First-principles data

Calculations on the etch reaction ZrO2(s) + 4 CH3SH(g) → Zr(SCH3)4(g) + 2 H2O(g) of ZrO₂ bulk (space group P21/c) with RPBE//r2SCAN+rVV10 (remark: only r2SCAN+rVV10 has a lab check's verdict) yield a ΔE_rxn per atom removed (overall reaction) of 2.46 eV.
Calculations on a Ga atom (bonded to 4 O; to 5 O without the defect; 1.76 Å from the defect) at an O vacancy (charge 0; the missing O was bonded to 2 Ga and 1 Zn; nearest metals Ga at 1.4 Å, Zn at 1.7 Å, Ga at 1.8 Å, Zn at 3.3 Å and Ga at 3.5 Å) in amorphous oxide of Ga and Zn in the atomic ratio 2:1 with LAK on r2SCAN geometries (remark: such values missed their lab check; a learned potential made the glass) yield a gallium-71 quadrupolar coupling C_Q of -8.5 MHz.
With optB88-vdW//rev-vdW-DF2, we obtain for the reaction Al(CH3)2Cl* → Al(CH3)Cl* + CH3* on Al/Co-terminated CoAl(110) precovered with 3.3 PF3 per nm² (0.91 nm² cell) (remark: the same calculation in rev-vdW-DF2 missed its lab check on clean surfaces' barriers; an adsorbate has partly split) an ETS − EIS, with the adsorbed reactant as initial state of 0.17 eV.
Calculations on diffusion of the pair of substitutional Ru and a vacancy on Al sites along the Σ5 (310)[001] symmetric tilt grain boundary in CsCl-type IrAl with RPBE (remark: not checked against measurements; not relaxed in its magnetic state) yield a migration barrier along [001] of 0.83 eV.
With HSE06 on r2SCAN geometries, we obtain for an H atom (of a hydroxyl; nearest O at 0.970 and 2.05 Å; its O has Ga at 1.87 Å (which has 4 O), Zn at 2.02 Å (4 O)) at interstitial H (charge +1; as a hydroxyl; nearest metals Ga at 2.5 Å, Zn at 2.5 Å, Zn at 2.6 Å, In at 2.8 Å and Ga at 3.0 Å) in amorphous oxide with a metal composition of In:Ga:Zn = 1:2:1 (remark: such values missed their lab check, which had only other elements; a learned potential made the glass) a NQCC C_Q for ²H of 0.280 MHz and an asymmetry parameter η of the electric field gradient tensor of 0.06.
With LAK on r2SCAN geometries, we obtain for MgZnO2 (Pmc21) with Sb on 12.5% of the Zn sites (2.6×10²¹ cm⁻³) (ordered alloy, periodic array of neutral dopants, at the undoped r2SCAN lattice, site symmetry m, no spin-orbit coupling) (remark: not checked against measurements; the host is distorted throughout the cell; another form is close in energy, and other methods may prefer it) a calculated mean position of the majority-spin Sb p level in the band gap with respect to the valence band top of 3.01 eV, a calculated E − EV at the bottom of the majority-spin Sb p gap level of 2.76 eV, a calculated maximum energy of the majority-spin Sb p-derived gap states above the VBM of 3.15 eV, an occupancy of the majority-spin Sb p level in the band gap of 100 % and a Sb character of the majority-spin Sb p level in the band gap of 50 %.
With HSE06 ΔSCF on r2SCAN+rVV10 geometries, we obtain for a C atom (in C2H5O; bonded to 3 H and C) of reacted Si(OEt)4 (split into C6H15O3Si (on Hf and O) and C2H5O (on Hf)) on bare monoclinic-phase HfO₂ (001) substrate (coverage 0.95 per nm²) (remark: not checked against measurements; the surface is metastable, as it has a lower form; other products may be lower) a core-level C 1s binding-energy shift relative to C bonded to 3 H and C in gaseous Si(OEt)4 of 0.10 eV.
Calculations on substitutional Al on the Y site paired with substitutional Ge on the Y site (Al_{Y}–Ge_{Y}) in cubic yttrium oxide (charge 0, spin 1/2, on the Y site with 6 O at a mean 2.28 Å and the Y site with 6 O at a mean 2.28 Å, about C1 symmetry, nucleus: O with 1 Ge at 1.89 Å and 3 Y at 2.37 to 2.47 Å, 1.89 Å from the atom with the most spin) with hybrid DFT (HSE06) (remark: this charge is never the stable one) yield an isotropic ¹⁷O hyperfine constant A_iso of -63.6 MHz, an A_dip(¹⁷O) (A∥ = A_iso + 2A_dip) of -16.5 MHz, an e²qQ/h for ¹⁷O of -4.99 MHz, a ηQ of 0.30, a Voronoi spin population of the atom of 0.104 electrons and a spin-up minus spin-down s occupation in the atom's PAW sphere of 0.008 electrons.
With ωB97M-V/SMD//B3LYP-D4, we obtain for the wet-etch step in which HBr in water breaks the Ga-Sb bond of the GaSb cluster model Ga(OH)₂(H₂O)-SbH₂ (3 further explicit waters, etchant at 1 mol/L, its parts already together, a path on which the metal first binds the new group) (remark: this method missed its lab check; the metal has fewer neighbors than in many solids, so may react far more easily than its film; the metal may hold too few waters; ωB97M-V's barriers on metals are below measured ones) a ΔG‡ at 25 °C (maximum rise in G from the reactants or any prior minimum) of 107.1 kJ mol⁻¹ and a per-bond log10 TST rate (rate in s⁻¹) for 1 M preassociated etchant at T = 25 °C of -6.0.
With r2SCAN-D4/SMD//B3LYP-D4, we obtain for Si-N bond breaking in silicon nitride (modeled by the cluster Si(OH)F₂-NHSiH₃) by an aqueous etchant of HF plus HCl (3 further explicit waters, etchant at 1 mol/L, its parts already together, associative path) (remark: this method missed its lab check; the change with temperature is unreliable; ωB97M-V's Si-N barriers are far below those from measured etch rates) a per-bond log10 TST rate (rate in s⁻¹) for 1 M preassociated etchant at T = 80 °C of 5.4.
With BEEF-vdW on rev-vdW-DF2 geometries, we obtain for an ordered monolayer of the phosphonic acid C18H39O3P (R-PO(OH)2 → RPO3H* + ½ H2, R = octadecyl) on bare WC(0001), ending in W (3.42 molecules per nm², 1 per cell) (remark: not checked against measurements) an energy change per molecule on reaction of the gas with the uncoated surface (negative if energy is released) of -3.35 eV and a work function of the unfunctionalized surface of 5.09 eV.
With LC-ωPBE-D3(BJ)/SMD//B3LYP-D4, we obtain for the aqueous cleavage of the Si-As bond of SiF3-AsH2 (a cluster model of arsenic-doped silicon) by HF (3 further explicit waters, etchant at 1 mol/L, an alternative to the lowest path found, associative path) (remark: this method missed its lab check; a structure keeps a stray imaginary mode) a ΔG‡ at 25 °C (maximum rise in G from the reactants or any prior minimum) of 38.1 kJ mol⁻¹.
Calculations on the band of the O-H stretch of weakly hydrogen-bonded OH bonded to Ga (the lower in wavenumber of 2 such; 5 modes per cell) on GaN(0001) slab with its topmost Ga atoms present as 75% Ga–OH and 25% Ga–H₂O (1.0 nm² cell) with r2SCAN+rVV10 (remark: the slab has an unscreened polarization field) yield a bond length averaged over the stretching bonds of 0.970 Å, a Cartesian spring constant between the bonded atoms along the internuclear axis of 46.4 eV/Å² and a H-bond contact distance between H and O of 2.30 Å.
With hybrid DFT (HSE06), we obtain for a substitutional Au impurity paired with a substitutional Ge impurity (Au_{Si}–Ge_{Si}) in diamond cubic silicon (space group No. 227) (charge 0, spin 3/2, about C3v symmetry, nucleus: Si with 3 Si at 2.35 Å and 1 Ge at 2.38 Å, 3.96 Å from the atom with the most spin, mean of 3 alike) (remark: the ground state is unsure) a Voronoi spin population of the atom of 0.044 electrons, a spin-up minus spin-down s occupation in the atom's PAW sphere of 0.001 electrons, a p contribution to the site's PAW-sphere spin magnetisation of 0.012 electrons and a Nd↑ − Nd↓ in the atom's PAW sphere of 0.004 electrons.
With ωB97M-V//ωB97X-D3(BJ), we obtain for the gas-phase dissociation SeH(hmds)⁺ → Se(hmds) + H⁺ (hmds: bis(trimethylsilyl)amido) (remark: not checked against measurements) a dissociation energy (T = 0 K) of 8.89 eV.
Calculations on substitutional Ge on the Al site paired with substitutional Zr on the Al site (Ge_{Al}–Zr_{Al}) in wurtzite aluminum nitride (space group No. 186) (charge -1, spin 1/2, about Cs symmetry, nucleus: N with 3 Al at 1.88 to 1.90 Å and 1 Ge at 1.98 Å, 4.09 Å from the atom with the most spin, mean of 2 alike) with r2SCAN on HSE06 geometries (remark: in a test radical the isotropic part was over 25% off the all-electron value) yield a ¹⁴N isotropic hyperfine coupling constant of 11.4 MHz and a ¹⁴N anisotropic hyperfine constant b (A∥ = a + 2b) of 1.20 MHz.